Simulation summary

We ran harmonic transition-state theory on r²SCAN+rVV10//rev-vdW-DF2 on the reaction Ta(N(CH3)2)3* → Ta(N(CH3)2)2* + N(CH3)2* on Si-terminated TaSi2(10-12) (remark: the same calculation in rev-vdW-DF2 missed its lab check on barriers; the barrier may be too low, as DFT didn't follow the whole path) and found that its log10 of the forward rate coefficient in s⁻¹ at 200 °C is 7.5, its log10 of the forward rate coefficient in s⁻¹ at 300 °C is 8.5, its log10 of the forward rate coefficient in s⁻¹ at 400 °C is 9.2 and its log10 of the reverse rate constant in s⁻¹ at 300 °C, per site at unit coverages is 4.8.
We ran harmonic transition-state theory on optB88-vdW//rev-vdW-DF2 on the reaction HCl* + O* → OH* + Cl* on Ru(0001) (remark: the same calculation in rev-vdW-DF2 missed its lab check on barriers; a lower minimum lies just before the saddle) and found that its log10 of the site-normalized forward rate constant in s⁻¹ at unit coverages, 200 °C is 12.9, its log10 of the site-normalized forward rate constant in s⁻¹ at unit coverages, 300 °C is 12.6 and its log10 of the site-normalized forward rate constant in s⁻¹ at unit coverages, 400 °C is 12.5.
We ran harmonic transition-state theory on rev-vdW-DF2 on dissociation of adsorbed AlH3(N(CH3)3) into adsorbed AlH2(N(CH3)3) and an adsorbed H atom on the (111) surface of Ir (remark: this method missed its lab check on barriers; it probably has a faster way to split) and found that its log10 of the forward rate coefficient in s⁻¹ at 200 °C is 12.3, its log10 of the forward rate coefficient in s⁻¹ at 300 °C is 12.5, its log10 of the forward rate coefficient in s⁻¹ at 400 °C is 12.6, its log10 of the reverse rate constant in s⁻¹ at 300 °C, per site at unit coverages is 11.5 and its log10 of the reactive sticking probability at 300 °C is 0.0.
When the AlH(CH3)2 + TaCl5 → AlH(CH3)2Cl + TaCl4 reaction with all species adsorbed on Al-terminated Al3Ta(110) is calculated with harmonic transition-state theory on optB88-vdW//rev-vdW-DF2 (remark: the same calculation in rev-vdW-DF2 missed its lab check on barriers), the log10 of the site-normalized forward rate constant in s⁻¹ at unit coverages, 200 °C is 7.4, the log10 of the site-normalized forward rate constant in s⁻¹ at unit coverages, 300 °C is 8.2 and the log10 of the site-normalized forward rate constant in s⁻¹ at unit coverages, 400 °C is 8.8.
We ran harmonic transition-state theory on rev-vdW-DF2 on CH2NH* → CH2* + NH* on Pt(111) (remark: this method missed its lab check on barriers) and found that its log10 of the forward rate coefficient in s⁻¹ at 200 °C is -4.4, its log10 of the forward rate coefficient in s⁻¹ at 300 °C is -1.2, its log10 of the forward rate coefficient in s⁻¹ at 400 °C is 1.0, its log10 of the reverse rate constant in s⁻¹ at 300 °C, per site at unit coverages is -1.3 and its log10 of the reactive sticking probability at 300 °C is -6.3.
When the reaction TaCl4* → TaCl3* + Cl* on N-terminated ε-TaN(10-11) is calculated with harmonic transition-state theory on r²SCAN+rVV10//rev-vdW-DF2 (remark: the same calculation in rev-vdW-DF2 missed its lab check on barriers), the log10 of the forward rate coefficient in s⁻¹ at 200 °C is 10.4, the log10 of the forward rate coefficient in s⁻¹ at 300 °C is 10.8, the log10 of the forward rate coefficient in s⁻¹ at 400 °C is 11.1 and the log10 of the reverse rate constant in s⁻¹ at 300 °C, per site at unit coverages is 3.8.
We ran harmonic transition-state theory on RPBE//rev-vdW-DF2 on CH2C(O)CHCCH* → CH2C(O)CHC* + CH* on Mo(110) and found that its log10 of the forward rate coefficient in s⁻¹ at 200 °C is 3.5, its log10 of the forward rate coefficient in s⁻¹ at 300 °C is 5.2, its log10 of the forward rate coefficient in s⁻¹ at 400 °C is 6.5 and its log10 of the reverse rate constant in s⁻¹ at 300 °C, per site at unit coverages is 2.1.
We ran harmonic transition-state theory on r²SCAN+rVV10//rev-vdW-DF2 on the reaction cyclo[CCH2CHCHCHCHCHCH]* → CH2CCHCHCHCHCHCH* on Al-terminated θ-CuAl2(001) (remark: the same calculation in rev-vdW-DF2 missed its lab check on barriers) and found that its log10 of the forward rate coefficient in s⁻¹ at 200 °C is 3.0, its log10 of the forward rate coefficient in s⁻¹ at 300 °C is 4.8, its log10 of the forward rate coefficient in s⁻¹ at 400 °C is 6.1 and its log10 kr (s⁻¹) for the reverse reaction at 300 °C is -3.9.
We ran harmonic transition-state theory on rev-vdW-DF2 on the reaction BHN(C(CH3)(NCH(CH3)2))(CH(CH3)2)* → iPr-amd* + BH* on Cu(111) (iPr-amd: N,N'-diisopropylacetamidinate) (remark: this method missed its lab check on barriers) and found that its log10 of the forward rate coefficient in s⁻¹ at 200 °C is -1.0, its log10 of the forward rate coefficient in s⁻¹ at 300 °C is 1.4, its log10 of the forward rate coefficient in s⁻¹ at 400 °C is 3.1 and its log10 of the reverse rate constant in s⁻¹ at 300 °C, per site at unit coverages is 9.0.
We ran harmonic transition-state theory on r²SCAN+rVV10//rev-vdW-DF2 on the reaction TiNCl2* + H* → TiNCl* + HCl* on N/Ti-terminated TiN(100) (remark: the same calculation in rev-vdW-DF2 missed its lab check on barriers; freeing the products takes more than this barrier; only an estimate, as no saddle converged; a reactant or product has no intact minimum) and found that its log10 of the site-normalized forward rate constant in s⁻¹ at unit coverages, 200 °C is -14.3, its log10 of the site-normalized forward rate constant in s⁻¹ at unit coverages, 300 °C is -9.3 and its log10 of the site-normalized forward rate constant in s⁻¹ at unit coverages, 400 °C is -5.7.
We ran harmonic transition-state theory on rev-vdW-DF2 on Mo(HBr)(NH)* → Mo(NH)* + HBr* on the Mo/N-terminated β-Mo2N(001) surface (remark: this method missed its lab check on barriers) and found that its log10 of the forward rate coefficient in s⁻¹ at 200 °C is 9.5, its log10 of the forward rate coefficient in s⁻¹ at 300 °C is 10.1 and its log10 of the forward rate coefficient in s⁻¹ at 400 °C is 10.4.
We ran harmonic transition-state theory on r²SCAN+rVV10//rev-vdW-DF2 on the reaction SiI3OC(CH3)(CHC(CH3)(O))* → acac* + SiI3* on Ni/Si-terminated NiSi(111) (acac: acetylacetonate) (remark: the same calculation in rev-vdW-DF2 missed its lab check on barriers; a lower, chelated state may have been missed; only an estimate, as no saddle converged) and found that its log10 of the forward rate coefficient in s⁻¹ at 200 °C is 5.1, its log10 of the forward rate coefficient in s⁻¹ at 300 °C is 6.5 and its log10 of the forward rate coefficient in s⁻¹ at 400 °C is 7.5.